| Formula | Symmetry | Case | Theory | Remark | Average volume per atom [Å³/atom] |
|---|---|---|---|---|---|
| hexagonal Ti2TaC | P63/mmc | - | DFT (r2SCAN) | - | 14.3 |
| rhombohedral MnGeN2 | R-3m | - | PET-OMat-S (machine-learned potential) | not the ground state | 10.9 |
| half-Heusler YNiBi | F-43m | +2% biaxial strain in the (001) plane | WC | - | 22.5 |
| tetragonal La2Pt4InPb3 | P-4m2 | - | DFT (r2SCAN) | - | 24.1 |
| trigonal TiSn2NbSe8 | P3m1 | -2% biaxial strain in the (0001) plane | rVV10 | - | 24.3 |
| monoclinic Sr2AuAsO6 | C2/m | +1.5% biaxial strain in the (010) plane | hybrid DFT (HSE06) | - | 13.4 |
| tetragonal CaInAlSe4 | I-4 | +2% biaxial strain in the (100) plane | SevenNet-l3i5+D3(BJ) (machine-learned potential) | - | 28.6 |
| orthorhombic Cs4Mg2SnSi | Amm2 | - | PET-OMat-S (machine-learned potential) | - | 45.8 |